Calculated properties

formula; case; functional; remark; result
gaseous CHCl=CHCl⁺; doublet, cation of: (Z)-1,2-dichloroethylene; ωB97X-D3(BJ); the ion is twisted about the double bond; "C-Cl bond distance 1.640 Å; C-H bond distance 1.087 Å; separation between the carbon atoms 1.395 Å"
gaseous C2Cl4⁺; doublet, cation of: tetrachloroethylene; ωB97X-D3(BJ); -; "C-Cl bond distance 1.657 Å; separation between the carbon atoms 1.424 Å"